DFT results

We ran DFT (PBEsol) on a (0001) slab of Cu4Al (P-3m1) (20.3 Å thick) and found that its surface formation energy is 1.67 J m⁻².
We ran DFT (r2SCAN) on a (110) slab of NbW4Mo5 (P4/mmm) (8.9 Å thick) and found that its surface formation energy is 3.16 J m⁻².
We ran PET-OMat-S (machine-learned potential) on a (001) slab of Sr3Au2Sn2 (C2/m) (7.6 Å thick) and found that its surface formation energy is 0.59 J m⁻².
When a (110) slab of Sc3Au2Cu (P4/mmm) (7.0 Å thick) is calculated with DFT (r2SCAN), the surface formation energy is 1.30 J m⁻².
When the (010) surface of CuInSTe (Cc) (4.1 Å film) is calculated with hybrid DFT (HSE06), the surface formation energy is 0.28 J m⁻².
When a (11-20) slab of SrPuO4 (R-3m) (7.8 Å thick) is calculated with hybrid DFT (HSE06) (remark: doubtful: it includes the strain energy of another functional's geometry), the surface formation energy is 0.40 J m⁻².
We ran hybrid DFT (HSE06) on a (11-20) slab of CoNi3 (R-3m) (6.1 Å thick) (remark: doubtful: it includes the strain energy of another functional's geometry) and found that its surface formation energy is 1.61 J m⁻².
We ran DFT (r2SCAN) on a (110) slab of Fe4Co3Pd (I41/amd) (10.2 Å thick) and found that its surface formation energy is 2.21 J m⁻².
When a (110) slab of MnRhTe (F-43m) (10.7 Å thick) is calculated with DFT (r2SCAN) (remark: doubtful: it includes the strain energy of another functional's geometry), the surface formation energy is 0.93 J m⁻².
We ran PET-OMAD-S (machine-learned potential) on a (010) slab of Ag3GaAl2 (Pmmn) (4.4 Å thick) and found that its surface formation energy is 1.19 J m⁻².
When a (110) slab of Ti2MoAu (P4/mmm) (9.1 Å thick) is calculated with r2SCAN+SOC, the surface formation energy is 2.04 J m⁻².
When a (0001) slab of Ag6Al (R-3) (7.0 Å thick) is calculated with DFT (r2SCAN), the surface formation energy is 0.93 J m⁻².